DFT results

formula  space group  case  functional  avg. 1NN radial relaxation around the defect (+ outward, − inward) [Å]  maximum atomic displacement in the host lattice [Å]
ordered In0.25Ga0.75As  #38  neutral vacancy on the As sublattice (V(As)) (next to 3 Ga and 1 In), simulation box of 32 atoms  PBEsol  -0.203  1.012